Computed values

With r2SCAN shifted to the HSE06 gap + spin-orbit coupling, we obtain for LiAgAt2 [P3m1] a calculated onset energy in excess of the band gap Eg of 0.07 eV, an E_onset (direct absorption, α = 10/μm) of 3.31 eV, an absorption coefficient at 589 nm from direct transitions of 4.5 per μm and a limiting efficiency of a 0.5-micrometre-thick solar cell based on the direct absorption spectrum of 28.2 %.
With r2SCAN shifted to the HSE06 gap, we obtain for Rb3Pa3UN8 [R-3m] a refractive index at 589 nm (E ⊥ c) of 2.58 and a refractive index along the c axis at 589 nm of 2.09.